According to RPBE//rev-vdW-DF2, the molybdenum film growth reaction Mo(CH2CHCH2)4(g) + 2 CH3OH(g) → Mo(s) + 4 CH3CHCH2(g) + 2 HCHO(g) (remark: this method missed its lab check, putting depositions too far uphill) has a ΔEel for the reaction of -1.20 eV, a Gibbs free energy of reaction at 200 °C and 1 bar partial pressure of each gas of -4.37 eV, a Gibbs free energy of reaction at 300 °C and 1 bar partial pressure of each gas of -4.97 eV and a Gibbs free energy of reaction at 400 °C and 1 bar partial pressure of each gas of -5.55 eV.